cubic diamond (carbon), substitutional Cl
functional: r2SCAN
remark: the spin is unsure
number of unpaired electrons in the +2 charge state: 1
number of unpaired electrons in the +1 charge state: 0.0
number of unpaired electrons in the 0 charge state: 1
number of unpaired electrons in the -1 charge state: 2
number of unpaired electrons in the -2 charge state: 1
Cl site-projected magnetic moment inside the PAW augmentation sphere, defect charge +2: 0.11 μB

interstitial In in amorphous Si$_{2}$N$_{2}$O, charge q = +3, E$_{F}$ − E$_{VBM}$ = E$_{g}$/2, mean of the per-cell minimum-energy sites
functional: r²SCAN+rVV10 on r²SCAN geometries
remark: not checked against measurements; a learned potential made the glass; the guest binds to a flaw of the glass in some cells
incorporation energy with respect to bulk In: 5.15 eV
solution energy relative to an isolated In atom: 2.50 eV

gaseous CuFCl, name: chlorofluorocopper
functional: ωB97X-D3(BJ)
Cu partial atomic charge (Hirshfeld): 0.78 e
F partial atomic charge (Hirshfeld): -0.41 e
Cl partial atomic charge (Hirshfeld): -0.37 e
Hirshfeld spin on Cu: 0.88
Hirshfeld spin on F: 0.08
Hirshfeld spin on Cl: 0.04

MoO(OH)/Mo$_{3}$Si(110) (Si-terminated)
functional: rev-vdW-DF2
remark: this method missed its lab check
E$_{f}$ [reference phases: Mo(s), H$_{2}$O(g), H$_{2}$(g)]: -1.36 eV

amorphous indium gallium zinc oxide with an atomic ratio of In:Ga:Zn = 1:1:2, O atom (bonded to 2 In and 1 Zn; to 3 In without the defect; 2.62 Å from the defect) at interstitial H (charge -1; as a hydroxyl; nearest metals Zn at 2.4 Å, Zn at 2.5 Å, Zn at 2.6 Å, In at 2.8 Å and Zn at 3.1 Å)
functional: LAK on r²SCAN geometries
remark: such values missed their lab check; a learned potential made the glass; it may ionize in a larger cell; metals trap two of the electrons, and in HSE06 such forms are almost never as stable as charge +1
NQCC C_Q for ¹⁷O: 4.91 MHz

wurtzite ZnO (P63mc), Sc on Zn's site, with the pure elements as reservoirs
functional: r²SCAN with HSE06 band edges
remark: not checked against measurements
formation energy with the Fermi level at midgap: -5.35 eV
equilibrium charge state for a mid-gap Fermi level: 1 e

amorphous Al$_{2}$O$_{3}$ surface bearing 7.2 OH groups per nm², reaction O-H* + MoCl5 → O-MoCl4* + HCl at a full inhibitor layer of pyrrole (bound by pyrrole + OH* → C4H4N* + H2O; 2.7 per nm²), 1.11 nm² supercell
functional: rev-vdW-DF2//r²SCAN+rVV10
remark: not checked against measurements; one patch of a glass that a learned potential made; the separated products may be too high; the slab has a lower form
reaction energy to the fully separated products, referenced to the separated reactants: -0.43 eV

H-transfer step from adsorbed CH$_{3}$CH$_{2}$CH$_{2}$CH$_{2}$ to the Ru(10$\bar{1}$1) surface, CH$_{3}$CH$_{2}$CH$_{2}$CH$_{2}$* → CH$_{3}$CH$_{2}$CHCH$_{2}$* + H*
functional: rev-vdW-DF2
remark: this method missed its lab check
activation barrier relative to the adsorbed reactant: 0.19 eV